Simulation summary

Compound  Space group  Method  Volume [Å³ per atom]
trigonal HgCa$_{2}$O$_{3}$  P$\bar{3}$m1  r²SCAN  14.1